Simulation summary

r2SCAN with spin-orbit coupling run on ZrTe₄ in P4/mcc, tetragonal finished: r2SCAN energy distance from E_F to the closest Weyl or Dirac node = 0.50 eV, r2SCAN momentum separation of the Weyl points (WPs) lying closest to E_F = 0.00 Å⁻¹